DFT results

Crystal & Space group & System & Theory & Remark & Net p spin on the atom (in its PAW sphere) [electrons] \\
\hline
monoclinic HfO$_{2}$ & P2$_{1}$/c, #14 & interstitial N next to interstitial H, charge +1, spin 1/2, about C1 symmetry, nucleus: O with 4 Hf at 2.15 to 2.27 Å, 2.58 Å from the atom with the most spin & HSE & this charge is never the stable one & 0.031 \\
quartz (SiO$_{2}$) & P3$_{2}$21, #154 & C dopant on an O site next to a C dopant on an O site, charge -1, spin 1/2, about C1 symmetry, nucleus: O with 2 Si at 1.60 to 1.64 Å, 2.86 Å from the atom with the most spin & HSE & - & 0.007 \\